Simulation summary

Calculations on a thin (110)-oriented layer of TiPt₂Al (with a thickness of about 8 Å) with PBEsol yield a calculated band gap of 0.00 eV.
Calculations on Cr at the Fe position in Mn₃FeB₄ (Pm, No. 6) (1-in-4 replacement) with HSE06 yield a near-Fermi-level density of states (DOS, window half-width ≈ 0.4 eV) of 0.221 states/eV per atom, a near-EF spin polarization of 2.56 %, a total magnetic moment per cell of 36.16 μ_B and a maximum site-projected spin moment of 2.773 μ_B.
Calculations on the neutral Se vacancy in a sheet of palladium(II) selenite (pure-element reservoirs, 40-atom supercell) with r2SCAN+rVV10 yield a formation energy of 3.31 eV.
Calculations on Ce at the Ti position (6-fold site) in ε-titanium(II) oxide (5.56% Ce-doped) with HISS (remark: doubtful: the average over energy may be far from the value at the Fermi level itself, and can even change the other way) yield a near-Fermi-level density of states (DOS, window half-width ≈ 0.4 eV) of 0.061 states/eV per atom.
With AM05, we obtain for Hf₆Ir₅Rh (P1̄, No. 2) a near-Fermi-level density of states (DOS, window half-width ≈ 0.4 eV) of 0.473 states/eV per atom.
With r2SCAN, we obtain for Be at the Zn position in copper zinc tin sulfide (I4̄, No. 82) (1-in-4 replacement) an a-axis length of 5.386 Å, a lattice parameter c of 10.73 Å, an avg. dopant–NN distance (4 neighbors) of 2.154 Å and a per-atom volume change ΔV/V0 of -1.859 %.
With PBEsol+DMFT, we obtain for Ni₅In₂Sn (Cmmm, No. 65) a largest paramagnetic-state d-shell local moment at long times of 0.125 μ_B, a largest instantaneous d-shell magnetic moment of 1.002 μ_B and a quasiparticle mass renormalization of 1.421.
With HSE06, we obtain for the dimagnesium tricarbide (1 0 0) surface (C2/m, No. 12) (d_slab = 14.0 Å) an E_vac − E_CBM of 2.85 eV.
With r2SCAN+SOC, we obtain for the neutral La vacancy (next to 1 La, 12 Rh and 3 Sr) in SrLa₃Rh₈ (R3m, No. 160) (pure-element reservoirs, 36-atom supercell) (remark: doubtful: it includes the strain energy of another functional's geometry) a formation energy of 2.93 eV.
Calculations on ordered Ta₀.₈₇₅Nb₀.₁₂₅ (I4/mmm, No. 139) with HSE06 (remark: doubtful: it includes the strain energy of another functional's geometry) yield a ΔEf of 0.00 eV atom⁻¹.
Calculations on the (010) surface of CdZn2Se3 (Cc) (6.1 Å film) with MACE-MPA-0+D3(BJ) (machine-learned potential) yield a specific surface energy of 0.52 J/m2.
Calculations on the HfMn₂P₂ (1 0 0) surface (I4/mmm, No. 139) (d_slab = 3.8 Å) with r2SCAN+rVV10 yield an E_vac − EF of 4.48 eV.
Calculations on the neutral Si vacancy in BaAlSiF (P4/nmm, No. 129) (supercell of 32 atoms) with r2SCAN (remark: doubtful: the moment doesn't fit the electron count, so bands are partly filled on this k-mesh) yield a total magnetic moment per cell of 0.889 μ_B and a maximum site-projected spin moment of 0.055 μ_B.
With BEEF-vdW, we obtain for the neutral O vacancy (next to 4 Li and 2 Ru) in Li₃RuO₄ (P2/c, No. 13) (supercell of 32 atoms) a total magnetic moment per cell of 0.000 μ_B and a maximum site-projected spin moment of 1.875 μ_B.
Calculations on the Ca₃ZnAl₃Sn₂ (101̄0) surface (P6̄2m, No. 189) (d_slab = 6.3 Å) with HSE06 yield a calculated band gap of 0.00 eV.
Calculations on Cs at the Rb position in Rb₂KNiF₆ (Fm3̄m, No. 225) (1-in-8 replacement) with AM05 yield a near-Fermi-level density of states (DOS, window half-width ≈ 0.4 eV) of 0.295 states/eV per atom, a near-EF spin polarization of 87.94 %, a total magnetic moment per cell of 4.002 μ_B and a maximum site-projected spin moment of 0.752 μ_B.
With BEEF-vdW, we obtain for NbCuSn (Pnma, No. 62) a near-Fermi-level density of states (DOS, window half-width ≈ 0.4 eV) of 0.340 states/eV per atom.
With PBEsol, we obtain for the neutral Al vacancy (site 2 of 4) in Ga₂Al₄P₃As₃ (Pmm2, No. 25) (supercell of 24 atoms) a mean radial displacement of the defect's first coordination shell (positive outward) of -0.160 Å and a greatest distance moved by any host atom of 0.207 Å.
Calculations on a sheet of WMoO6 (Pm) (1 layer) with rev-vdW-DF2 (remark: doubtful) yield an ionisation energy of 9.00 eV.
Calculations on the lanthanum orthoantimonate (0 0 1) surface (I4₁/a, No. 88) (d_slab = 5.8 Å) with optB88-vdW yield an ionisation energy of 6.91 eV.
With r2SCAN+SOC, we obtain for Bi at the Hg position (next to 4 Te) in Hg₂Zn₅Se₂Te₅ (P1, No. 1) (1-in-4 replacement) (remark: doubtful: it includes the strain energy of another functional's geometry) an energy of substitution of 1.60 eV.
With PBEsol+DMFT, we obtain for VMn₂Ga (Fm3̄m, No. 225) a largest paramagnetic-state d-shell local moment at long times of 1.678 μ_B, a largest instantaneous d-shell magnetic moment of 2.607 μ_B and a quasiparticle mass renormalization of 3.261.
Calculations on the Cs₂PdI₂Cl₄ (1 0 0) surface (I4/mmm, No. 139) (d_slab = 16.1 Å) with PET-OMat-S (machine-learned potential) yield a specific surface energy of 0.08 J/m2.
With WC, we obtain for the (10-10) surface of Ru2RhAl3 (P-3m1) (18.2 Å film) a near-Fermi-level density of states (DOS, window half-width ≈ 0.2 eV) of 0.609 states/eV per atom.